First-principles data

At the MACE-MPA-0+D3(BJ) (machine-learned potential) level, Ti₂PbBaO₆ (space group Amm2, No. 38) shows a volume of 13 Å³ per atom.
In experiments on unstrained SnO2 (P42/mnm), the density is 6.95 g/cm³ (298 K). According to GGA-PBE, SnO₂ (space group I4/m, No. 87) (uniaxially strained by -0.8% along [001]) has a lattice constant a of 10.84 Å, a lattice constant c of 3.208 Å, a density of 5.311 g/cm³, a mean distance to the nearest neighbour of 2.085 Å, a shortest distance from Sn to its first shell of neighbours of 2.079 Å and a longest distance from Sn to its first shell of neighbours of 2.149 Å.